Computed values

[DFT (r2SCAN)] La2ScCrS6 [P21/c, no. 14], temperature: 600 K: frequency below which phonons contribute 50% of κL = 47 cm-1, frequency below which phonons contribute 90% of κL = 193 cm-1
[r2SCAN+rVV10] CmHBr2 [P63/mmc, no. 194], temperature: 600 K: frequency below which phonons contribute 50% of κL = 48 cm-1, frequency below which phonons contribute 90% of κL = 97 cm-1
[r2SCAN+rVV10] MnCr2Se6 [C2/m, no. 12], temperature: 300 K: frequency below which phonons contribute 50% of κL = 50 cm-1, frequency below which phonons contribute 90% of κL = 94 cm-1
[DFT (r2SCAN)] CaYAgSe3 [P21/m, no. 11], temperature: 300 K: frequency below which phonons contribute 50% of κL = 30 cm-1, frequency below which phonons contribute 90% of κL = 147 cm-1
[DFT (r2SCAN)] LaYS3 [Pnma], at 600 K: frequency below which phonons contribute 50% of κL = 54 cm-1, frequency below which phonons contribute 90% of κL = 144 cm-1
[DFT (r2SCAN)] tetragonal lanthanum oxyfluoride, temperature: 300 K: frequency below which phonons contribute 50% of κL = 77 cm-1, frequency below which phonons contribute 90% of κL = 304 cm-1
[r2SCAN+rVV10] chalcopyrite AgGaSe2 [I-42d], at 300 K: frequency below which phonons contribute 50% of κL = 38 cm-1, frequency below which phonons contribute 90% of κL = 104 cm-1
[DFT (r2SCAN)] SbO2F [C2/c, no. 15], temperature: 600 K: frequency below which phonons contribute 50% of κL = 81 cm-1, frequency below which phonons contribute 90% of κL = 193 cm-1
[DFT (r2SCAN)] CrB-type scandium monosilicide [Cmcm, no. 63], temperature: 300 K: frequency below which phonons contribute 50% of κL = 136 cm-1, frequency below which phonons contribute 90% of κL = 219 cm-1
[r2SCAN+rVV10] tin sesquioxide (Sn2O3) [R-3, no. 148], temperature: 300 K: frequency below which phonons contribute 50% of κL = 39 cm-1, frequency below which phonons contribute 90% of κL = 95 cm-1
[DFT (r2SCAN)] C40 chromium disilicide [P6222, no. 180], temperature: 300 K: frequency below which phonons contribute 50% of κL = 168 cm-1, frequency below which phonons contribute 90% of κL = 331 cm-1
[r2SCAN+rVV10] ordered In0.75Al0.25As [P-43m, no. 215], temperature: 600 K: frequency below which phonons contribute 50% of κL = 38 cm-1, frequency below which phonons contribute 90% of κL = 85 cm-1
[r2SCAN+rVV10] Sr3As4 [Fdd2, no. 43], temperature: 300 K: frequency below which phonons contribute 50% of κL = 37 cm-1, frequency below which phonons contribute 90% of κL = 84 cm-1
[r2SCAN+rVV10] BaIn2Te4 [P4/nbm], at 600 K: frequency below which phonons contribute 50% of κL = 25 cm-1, frequency below which phonons contribute 90% of κL = 76 cm-1
[DFT (r2SCAN)] KGdP4O12 [C2/c, no. 15], temperature: 300 K: frequency below which phonons contribute 50% of κL = 57 cm-1, frequency below which phonons contribute 90% of κL = 448 cm-1
[DFT (r2SCAN)] Zr2N2Se [P63/mmc, no. 194], temperature: 300 K: frequency below which phonons contribute 50% of κL = 103 cm-1, frequency below which phonons contribute 90% of κL = 200 cm-1